| crystal | space group | theory | result |
|---|---|---|---|
| Ga$_{2}$MgS$_{4}$ | C2/c | r2SCAN | nearest neighbours (Ga–S) 2.19 Å; nearest neighbours (Mg–S) 2.52 Å |
| In$_{6}$Sn$_{5}$Sr$_{3}$ | Pmmn | r2SCAN | nearest neighbours (In–Sn) 2.88 Å; nearest neighbours (Sr–Sn) 3.50 Å |
| Nb$_{6}$Ru$_{5}$Ta | Cmmm | r2SCAN | nearest neighbours (Nb–Ru) 2.73 Å; nearest neighbours (Ta–Nb) 2.74 Å |
| C$_{9}$H$_{20}$Cl$_{4}$N$_{4}$O$_{2}$Si | P2$_{1}$ | r2SCAN+rVV10 | nearest neighbours (H–Cl) 2.37 Å |
| C$_{12}$H$_{15}$ClN$_{4}$O$_{7}$ | P-1 | r2SCAN+rVV10 | nearest neighbours (C–Cl) 1.72 Å |
| C$_{32}$H$_{28}$Cu$_{2}$N$_{4}$O$_{12}$ | P-1 | r2SCAN+rVV10 | nearest neighbours (H–O) 1.00 Å; nearest neighbours (H–C) 1.08 Å; nearest neighbours (C–O) 1.24 Å; nearest neighbours (N–C) 1.34 Å; nearest neighbours (C–C) 1.38 Å; nearest neighbours (Cu–O) 1.96 Å |
| C14H13CuN2O6P | P-1 | r2SCAN+rVV10 | nearest neighbours (Cu–O) 1.94 Å |
| C$_{2}$GaSV$_{4}$ | P-6m2 | r2SCAN | nearest neighbours (V–C) 2.01 Å; nearest neighbours (V–S) 2.40 Å; nearest neighbours (V–Ga) 2.71 Å |